Calculated properties

r²SCAN+rVV10 predicts that layered hexagonal (held flat) ZnO with Cd on 25% of the cation sites (clamped to the wurtzite phase's (0001) plane at +2% biaxial strain, one quasi-random Zn36Cd12O48 cell) has an effective coordination number of zinc of 3.4, a mean bond length of zinc atoms of 1.929 Å, an effective coordination number of cadmium of 4.3, a mean bond length of cadmium atoms of 2.170 Å, an effective coordination number of oxygen of 3.4 and a mean bond length of oxygen atoms of 1.970 Å.

r²SCAN+rVV10 predicts that wurtzite-structure Zn0.67Mg0.33O with 4.17% cation-site occupancy by silicon and 4.17% charge-compensating metal-site vacancies (stress-free, one quasi-random Zn28Mg16Si2O48 cell) has an effective coordination number of zinc of 3.9, a mean bond length of zinc atoms of 1.967 Å, an effective coordination number of magnesium of 4.0, a mean bond length of magnesium atoms of 1.960 Å, an effective coordination number of silicon of 3.9 and a mean bond length of silicon atoms of 1.651 Å.